## beta-nickel(II) sulfide, ε_biax = -2% in the (0001) plane
PBEsol results
lattice strain Δd/d0 of the (0001) planes: 1.587 %

## Sn2GeSi (space group P3m1), ε_biax = -0.75% in the (0001) plane
PBE results
lattice strain Δd/d0 of the (0001) planes: 0.286 %

## AgIn (space group P3m1), ε_biax = +0.8% in the (0001) plane
r²SCAN results
lattice strain Δd/d0 of the (0001) planes: -0.759 %

## hafnium nitride (space group P6_3/mmc), ε_biax = -2% in the (0001) plane
PBE results
lattice strain Δd/d0 of the (0001) planes: 1.020 %